DFT results

GaIr5Sc2B2 (No. 127) by DFT (r2SCAN) => frequency of the highest optical mode at q = 0 neglecting LO–TO splitting 573 1/cm, minimum optical vibrational frequency 80 1/cm, ν(Sc) for oscillation in unison with its own images 230 1/cm
PtBe2Se3 (No. 115) by DFT (r2SCAN) => net spin moment 0.0 μB per atom
Sn3Ti5Se (No. 193) by DFT (r2SCAN) => resistivity ρ at 300 K 68 μΩ cm
MoVNaO6 (No. 1) by DFT (r2SCAN) => cell volume per atom 12 Å3/atom